monoclinic HfO2, aluminum replacing hafnium adjacent to niobium replacing hafnium, charge -1, spin 1/2, about C1 symmetry, nucleus: O with 1 Nb at 2.03 Å and 2 Hf at 2.08 to 2.10 Å, 2.03 Å from the atom with the most spin | r2SCAN on HSE06 geometries (remark: in a test radical the isotropic part was over 25% off the all-electron value) | ¹⁷O Fermi contact term -0.31 MHz | ¹⁷O anisotropic HFCC A_aniso (A∥ = A_iso + 2A_aniso) -4.47 MHz